Computed values

Ga2AlP3 in C2221
functional: MACE-MPA-0 (machine-learned potential)
average volume per atom: 20.9 Å³/atom

Na3SbS4 in I-43m, at 1 GPa
functional: PBE
direction-averaged hole mass m_h (harmonic mean): 0.949 mₑ

WTaCN in Pm, +4.5% biaxial strain in the (001) plane
functional: PBEsol
density of states N(E) averaged over approximately E_F ± 0.4 eV: 0.361 states/eV per atom
strain energy per atom: 91.88 meV per atom
mean biaxial stress (tension positive): 28.17 GPa

GaIn4AlTe3Se3, 2D sheet
functional: rSCAN
remark: doubtful
ionization potential (IP): 5.75 eV

Ga2BAs3 in Imm2, -3% (010) biaxial strain
functional: HSE06@PBE
calculated minimum direct energy gap: 1.274 eV

Al8MoTa2Ti in Imm2
functional: PBEsol
average volume per atom: 15.5 Å³/atom

YAlN2 in R-3m
functional: PBE
remark: doubtful: it includes the strain energy of another functional's geometry
E_form: -1.22 eV per atom

AlInN2 in P-6m2
functional: PBEsol
remark: without LO-TO splitting
highest phonon wavenumber at q = 0 (without LO–TO splitting): 665 cm⁻¹